Simulation summary

ScAsS3 (space group Pnma) by HSE06+SOC -> intrinsic electrical conductivity in the a direction divided by the relaxation time at 900 K 0.00015 ×10¹⁸ per Ω m s, undoped electrical conductivity over relaxation time along the b axis at 900 K 0.0027 ×10¹⁸ per Ω m s, undoped conductivity σ along lattice vector c divided by scattering time τ at 900 K 0.00012 ×10¹⁸ per Ω m s